Computed values

[r²SCAN+SOC] Sr3PdAl3Ge2 (P-62m): V/N = 23.1 Å^3/atom
[r2SCAN] MgSn2HgS4 (P2/m): bulk elastic modulus = 66 GPa
[MACE-MPA-0 (machine-learned potential)] ZrCrN (P4/nmm): bulk elastic modulus = 232 GPa
[PBEsol] PdCo2Sn4 (R-3m): formation energy = -0.22 eV per atom
[rev-vdW-DF2] Ga2Al3As5 (R3m): CBM effective mass = 0.07 m0
[PBEsol] Zn2Ga2O5 (R3m): formation energy = -1.69 eV per atom
[GFN1-xTB (tight binding)] Si3Ge2Sn (I-4m2), -3.6% uniaxial strain along [001]: ΔE vs. the undeformed cell = 6.495 meV atom⁻¹, uniaxial normal stress (compression negative) = -2.276 GPa
[r2SCAN] RbVCl6 (R-3) (remark: doubtful): ⟨ε∞⟩ = 4.706, zero-frequency electronic refractive index (directional average) = 2.169
[r2SCAN] Ag2B2Te2SSe (C2): V/N = 20.7 Å^3/atom
[r2SCAN] Mg3Zr4Al (P4/mmm): formation energy = -0.04 eV per atom
[PBEsol] RbScGeBr3Cl3 (P1) (remark: doubtful): hole conductivity effective mass (directional harmonic mean) = 3.963 m0
[PBEsol] Ba3S2Se (P-3m1): formation energy = -2.11 eV per atom